Computed values

r²SCAN run on Mg2PdSn in Pmmn finished: interband contribution to ε2 at 0.5 eV = 57, interband contribution to ε2 at 0.75 eV = 40, interband contribution to ε2 at 1 eV = 32, interband contribution to ε2 at 1.25 eV = 35, interband contribution to ε2 at 1.5 eV = 43, interband contribution to ε2 at 2 eV = 25
r2SCAN+rVV10 run on Ir₃PdSe₈ in C2/m finished: interband contribution to ε2 at 0.5 eV = 36, interband contribution to ε2 at 0.75 eV = 36, interband contribution to ε2 at 1 eV = 39, interband contribution to ε2 at 1.25 eV = 26, interband contribution to ε2 at 1.5 eV = 16, interband contribution to ε2 at 2 eV = 12
r²SCAN run on SnAgY in P6₃mc finished: interband contribution to ε2 at 3 eV = 14, interband contribution to ε2 at 5 eV = 8.1
r²SCAN run on Ga₂Pd₂CaSr in P3̄m1 finished: interband contribution to ε2 at 0.5 eV = 52, interband contribution to ε2 at 0.75 eV = 23, interband contribution to ε2 at 1 eV = 14, interband contribution to ε2 at 1.25 eV = 24, interband contribution to ε2 at 1.5 eV = 16, interband contribution to ε2 at 2 eV = 5.1